Formula, Symmetry, Case, Functional, Remark, Mean electron effective mass [m_e]
CH2As4, P1, -, HSE12s, doubtful, 0.71
Cs2ZnI4, P21/m, -, GGA-PBEsol, -, 0.38
Mg2C3, Pnnm, under 12 GPa, r²SCAN+rVV10, -, 0.44
CuGa2PSe2, I-4m2, -, r²SCAN, -, 0.09
PbTi2GeO6, Fm-3m, under 8 GPa, LAK, doubtful, 0.72
BaSrYNbO6, I-4, -, r²SCAN, doubtful, 0.91
SbAs5S3Se6, Cm, "ε = +3% along [100], all other strain components zero", rev-vdW-DF2, doubtful: the gap is so narrow that the bands may be inverted, 0.13
Cd5Mg2Te7, R3m, -2.4% uniaxial strain along [0001], mTASK, -, 0.17
ordered Ba0.5Ca0.5HfO3, Fm-3m, -, GGA-PBEsol, -, 0.49
Ca3Sc2O6, I4/mmm, -, SG4, -, 1.48
NaSrHgBi, F-43m, "-4.5% biaxial strain in the (001) plane, other dimensions held", HSE, -, 0.22
YZrNO2, I212121, under 8 GPa, GGA-PBEsol, -, 0.54